First-principles data

Q: What does MACE-MPA-0 (machine-learned potential) give for HfTa₂Nb₂N₅ [I4mm, tetragonal]?
A: The single-crystal elastic constant C44 is 77.79 GPa, the VRH Poisson's ratio is 0.351, the vL (polycrystal) is 6.381 km s⁻¹, the transverse wave speed cT in a polycrystalline solid is 3.058 km s⁻¹ and the elastic Debye temperature θD is 458.1 K.

Task: estimate the MACE-MPA-0 (machine-learned potential) result for SrCa₂Ni₃O₆ [Cmmm, orthorhombic] (remark: without LO-TO splitting).
Answer: highest-frequency Γ mode without LO–TO splitting 416 1/cm

Q: What does PBE give for Sc4InN5 [C2/m]?
A: The direction-averaged hole mass mh (harmonic mean) is 0.499 mₑ.

Task: estimate the PET-OMAD-S (machine-learned potential) result for CoNi₃Si₄ [R3, rhombohedral] ((0001) in-plane biaxial strain of +1.5%).
Answer: strain energy 4.311 meV atom⁻¹ and half-trace of the in-plane stress tensor (compression negative) 4.166 GPa